First-principles data

Au14GeSb in Amm2 / r²SCAN / calculated band gap with SOC: 0.00 eV
C$_{10}$H$_{20}$N$_{2}$O$_{2}$ in P$\bar{1}$ / r²SCAN+rVV10 / N 2p orbital occupancy per atom: 3.9 / barycentre of the filled part of the N 2p band referenced to the valence band edge E$_{v}$: -5.05 eV